According to SevenNet-l3i5 (machine-learned potential), CaTi2Ir2 in I4/mmm (at 2.5 GPa) (remark: without LO-TO splitting) has a top optical phonon of 257 cm-1.

At the r²SCAN level, Li3SbSe4 in I-42m (on the lattice of Li3SbS4) (remark: without LO-TO splitting) shows a top optical phonon of 457 cm-1.

According to PET-MAD-S 1.6 (machine-learned potential), Ba4H4IBr3 in #107 (remark: without LO-TO splitting) has a top optical phonon of 902 cm-1.

At the SevenNet-l3i5 (machine-learned potential) level, SnGe4SSe4 in #160 (uniaxial strain ∥ [0001]: -3%, transverse dimensions constant) (remark: without LO-TO splitting) shows a top optical phonon of 254 cm-1.